{"compound": "Cs3TeO4F", "space_group": "P-43m, cubic", "system": "ε_biax = -1.5% in the (111) plane", "method": "HSE06 hybrid DFT", "computed band gap [eV]": 5.07}
{"compound": "SrPb5Te6", "space_group": "C2/m, monoclinic", "system": "at p = 1.5 GPa", "method": "RS-DDH", "computed band gap [eV]": 1.33}